transition-state theory on optB88-vdW//r2SCAN+rVV10 predicts that tetrakis(dimethylamido)hafnium adsorbed on a full inhibitor layer of CF3C2H4SH (bound by CF3C2H4SH + OH* → C3H4SF3* + H2O; 3.3 per nm²) on amorphous HfO₂ with 6.7 OH per 100 Å² of surface (surface cell area 1.19 nm²) (remark: not checked against measurements; one patch of a glass that a learned potential made; with estimated vibrations) has an Arrhenius activation energy of molecular desorption at 250 °C of 0.95 eV, a log10(k_des/s⁻¹) for molecular desorption at 150 °C of 7.7, a log10(k_des/s⁻¹) for molecular desorption at 250 °C of 9.9 and a log10(k_des/s⁻¹) for molecular desorption at 350 °C of 11.4.

transition-state theory on optB88-vdW//r2SCAN+rVV10 predicts that MoO2Cl2 adsorbed on a full inhibitor layer of butanal (bound by butanal → C4H7O* + ½ H2; 3.8 per nm²) on clean Ru(0001) surface (surface cell area 1.57 nm²) (remark: not checked against measurements; with estimated vibrations) has an Arrhenius activation energy of molecular desorption at 400 °C of 1.36 eV, a log10(k_des/s⁻¹) for molecular desorption at 250 °C of 4.3, a log10(k_des/s⁻¹) for molecular desorption at 400 °C of 7.2 and a log10(k_des/s⁻¹) for molecular desorption at 550 °C of 9.0.